DFT results

Compound & Symmetry & System & Functional & Remark & Isotropic part of the ²⁹Si hyperfine tensor [MHz] & Axial component b of the ²⁹Si hyperfine tensor (A∥ = a + 2b) [MHz] \\
\hline
diamond cubic elemental silicon & Fd-3m, No. 227 & Zn at a substitutional site neighboring Zn at a substitutional site (ZnSi–ZnSi), charge 0, spin 1, about D3d symmetry, nucleus: Si with 4 Si at 2.36 Å, 4.42 Å from the atom with the most spin, mean of 6 alike & DD-PBE0 on HSE06 geometries & the ground state is unsure; probably depends on the cell's size; the isotropic part lacks core polarization & 0.68 & -0.24 \\
4H-carborundum & - & F substitutional on C neighboring a C vacancy (FC–VC), 4H polytype, charge +2, spin 1/2, on the quasi-cubic site of C and the quasi-cubic site of C, about C1 symmetry, nucleus: Si with 4 C at 1.88 to 1.89 Å, 6.26 Å from the atom with the most spin & r²SCAN on HSE06 geometries & the isotropic part lacks core polarization & -17.0 & -2.45 \\
low quartz (silicon(IV) oxide) & - & C substitutional on O neighboring a Sn substitutional on Si (CO–SnSi), charge +1, spin 1/2, about C1 symmetry, nucleus: Si with 4 O at 1.59 to 1.70 Å, 2.93 Å from the atom with the most spin & PBEsol on HSE06 geometries & this charge is never the stable one; the isotropic part lacks core polarization & -26.0 & -2.08 \\
beta-trisilicon tetranitride & P63/m, No. 176 & Al substitutional on Si neighboring an interstitial O atom (Al_Si–O_i), charge +1, spin 1, about C1 symmetry, nucleus: Si with 4 N at 1.71 to 1.78 Å, 1.78 Å from the atom with the most spin & PBEsol on HSE06 geometries & the isotropic part lacks core polarization & 7.50 & -0.14 \\